Calculated properties

formula	symmetry	case	functional	result
L21 Ni2VAl	-	(331) face, nonmagnetic calculation	r²SCAN	γ_surf 2.27 J m⁻²
MnVS3	R-3	-	r²SCAN	median-to-maximum ratio of the plasma frequencies along the three principal axes 1; planar-surface αs 63 %; visible light transmission (VLT) at 10 nm film thickness 53 %; −ε1/ε2 at 633 nm 0.00; reflectance at 633 nm 24 %; difference in reflectivity between polarization directions at a wavelength of 633 nm 1 points
double perovskite Sr2EuSbO6	-	-	HSE06	computed band gap Eg 3.64 eV
chalcopyrite LiInSe2	I-42d	(110) face	r2SCAN+rVV10	VBM depth below vacuum 6.22 eV
Sr4CoSbO8	Cmmm	-	r2SCAN+U+rVV10	atomic volume 13.9 Å³/atom
Mn6FeCo5	Immm	-	r²SCAN	enthalpy of formation -0.09 eV per atom
CuMgInTe3	Cm	-	HSE06	aa component of the lattice thermal conductivity tensor at room temperature (phonon Boltzmann equation, DFT-HSE06) 4.98 W m-1 K-1; κ_lat along the b axis at room temperature from the phonon Boltzmann equation in HSE06 6.98 W m-1 K-1; HSE06 κph(300 K) along the crystallographic c axis from the Peierls–Boltzmann equation 4.86 W m-1 K-1; phonon mean free path at 50% cumulative lattice thermal conductivity at room temperature (BTE, HSE06) 104.7 nm; isotopically pure mean κL at room temperature (HSE06, BTE) 5.76 W m-1 K-1; fraction of the scattering of heat-carrying phonons arising from four-phonon (4ph) processes in an HSE06 Boltzmann transport calculation at room temperature 17.5 %
Ti3AlN	Pm-3m	wavelength: 633, thickness: 10	PBEsol, from the optical spectrum	ωp,intra 2.04 eV
NiAs-type BeTe	P6_3/mmc	-	r2SCAN+rVV10, from the optical spectrum	ωp,intra 2.51 eV
NaSmS2	R-3m	-	r²SCAN	atomic volume 23.7 Å³/atom
InSb2Te4	R-3m	-	optB86b-vdW	enthalpy of formation -0.15 eV per atom
chalcopyrite LiGaTe2	-	temperature: 600, carriers: electrons, doping: 19	r²SCAN	electron mobility μe at 600 K along the second-highest-mobility axis (AMSET) 12 cm² V⁻¹ s⁻¹; polar optical phonon (POP) fraction of intrinsic electron scattering at 600 K 88 %; Fröhlich scattering rate for electrons in the pristine material at 600 K 143.1 per ps; electron mobility at n = 10¹⁹ cm⁻³ and 600 K (AMSET) 8 cm² V⁻¹ s⁻¹; electrical conductivity at an electron concentration of 10¹⁹ cm⁻³ and 600 K (AMSET) 13 S/cm; (S²σ)_max along the best-performing axis (n-type, T = 600 K, AMSET) 14.7 μW/(cm K²)